DFT results

Calculations on Hf6PdSb (space group No. 200) with DFT-r2SCAN yield a density of 13.10 g/cc, an average nearest-neighbor distance of 2.778 Å, a unit cell dimension a of 5.482 Å and an average distance from Hf to its 14 nearest neighbors of 3.186 Å.
Calculations on Mg4Pd6BiSb (space group No. 12) with GAM yield a cell volume per atom of 17.9 Å³/atom.
Calculations on the (110) facet of BaVS3 (space group No. 20) (film 5.7 angstroms in thickness) with DFT-r2SCAN yield a net magnetization of 0.20 μ_B/atom.
Calculations on a (10-10) surface slab of Pd2AuCuSn4 (film thickness ~11 Å) with DFT-r2SCAN yield a mean density of states in a window of roughly ±0.2 eV centred on EF of 0.480 states/eV per atom.